According to DFT (PBEsol), Pt3Zn3Sb2 (space group Pmm2) has an electronic density of states near the Fermi level (within about 0.2 eV) of 0.393 states/eV per atom.
At the PET-MAD-S 1.6 (machine-learned potential) level, HfReS2Te2 (space group Imm2) shows a Voigt–Reuss–Hill shear modulus of 15.85 GPa and an E_Hill of 42.60 GPa.